First-principles data

With transition-state theory on optB88-vdW//r²SCAN+rVV10, we obtain for the reaction C5H9O2* + H2 → tBuCOOH + H* at a full inhibitor layer of pivalic acid (bound by tBuCOOH → C5H9O2* + ½ H2; 3.8 per nm²) on bare Ru(0001) (1.57 nm² cell, gas at 10 Pa) (remark: r2SCAN+rVV10 missed its lab check on layers' densities and losses) a log10 of the reverse rate constant in s⁻¹ (250 °C) of 9.9, a Arrhenius activation energy of desorption of the gaseous product (250 °C) of 1.03 eV, a log10 of the rate constant of desorption of the gaseous product in s⁻¹ (250 °C) of 8.9 and a log10 of the reaction probability per collision (250 °C) of -5.9.
With transition-state theory on r²SCAN+rVV10, we obtain for MoCl5 adsorbed on Cu (110), bare (1.08 nm² cell) a Arrhenius activation energy of molecular desorption (250 °C) of 5.11 eV, a log10 of the prefactor of molecular desorption in s⁻¹ (250 °C) of 18.1, a log10 of the rate constant of molecular desorption in s⁻¹ (150 °C) of -42.8, a log10 of the rate constant of molecular desorption in s⁻¹ (250 °C) of -31.2, a log10 of the rate constant of molecular desorption in s⁻¹ (350 °C) of -23.3 and a log10 of the rate constant of molecular desorption in s⁻¹ (450 °C) of -17.6.